First-principles data

| Formula | Space group | Theory | Remark | Result |
|---|---|---|---|---|
| PtGeTe | P213 | a search for surface states (r2SCAN) | a narrow gap among heavy atoms, without spin-orbit coupling | theoretical part of the gap that surface states fill 0.37 eV |
| MnGaSi | I4/mmm | DFT-r2SCAN | - | energy of the cheapest swap of two unlike atoms 1.00 eV |